DFT results

When Na2YScSe2S2 (P2/m, No. 10) is calculated with HSE06 hybrid DFT, the bulk modulus B is 47 GPa.

We ran rVV10 on HfPtS4 (P-3m1, No. 164) (-2% biaxial strain in the (0001) plane) and found that its strain energy is 10.04 meV per atom and its mean biaxial stress (tension positive) is -3.846 GPa.

We ran BLYP on Al2PSb (Cm, No. 8) (remark: doubtful: it includes the strain energy of another functional's geometry) and found that its enthalpy of formation is -0.6 eV/atom.

We ran r2SCAN meta-GGA on Na3SbS4 (P-43m) and found that its enthalpy of formation is -0.9 eV/atom.

When CdHgSe2 (Pmn21) is calculated with HSE06 hybrid DFT, the calculated direct gap Eg,dir is 0.636 eV.

We ran HSE06 hybrid DFT on Hf2RuN3 (Immm) and found that its enthalpy of formation is -1.1 eV/atom.

When HfTi3Si2C6 (P3m1, No. 156) (+1.5% biaxial strain in the (0001) plane) is calculated with DFT-LDA, the strain energy is 5.437 meV per atom and the mean biaxial stress (tension positive) is 4.772 GPa.

When Ti2Mo2N3 (I4/mmm, No. 139) is calculated with HSE06 hybrid DFT (remark: without LO-TO splitting), the highest optical phonon frequency at Γ is 675 cm-1.

When Ga2Al3As5 (R3m, No. 160) is calculated with r2SCAN0, the calculated direct gap Eg,dir is 2.884 eV.

We ran r2SCAN-L on Hf2Sn (Cmmm, No. 65) and found that its average DOS within approximately ±0.2 eV of the Fermi level is 0.669 states/eV per atom.

When Sc6In3P2N (C2/m, No. 12) is calculated with PET-OMat-S (machine-learned potential), the enthalpy of formation is -1.0 eV/atom.

When BaLaAl2O6 (Fm-3m, No. 225) is calculated with SevenNet-l3i5 (machine-learned potential) (remark: without LO-TO splitting), the highest optical phonon frequency at Γ is 690 cm-1.

We ran r2SCAN meta-GGA on LiBiH6 (P312, No. 149) and found that its lowest zone-center optical phonon frequency (negative if imaginary) is 211.0 cm-1.

We ran r2SCAN meta-GGA on moncheite (PtTe2) (-2.4% biaxial strain in the (0001) plane) and found that its average DOS within approximately ±0.2 eV of the Fermi level is 0.318 states/eV per atom and its strain energy is 13.60 meV per atom.

We ran HSE06 hybrid DFT on Zr2Zn2GaGe (P-6m2) and found that its enthalpy of formation is -0.5 eV/atom.

We ran HSE06 hybrid DFT on zinc-blende GaN (F-43m) (at 6 GPa) and found that its calculated energy gap is 3.2 eV. In the lab, GaN (cubic, F-43m) at ambient pressure shows a band gap of 3.3 eV.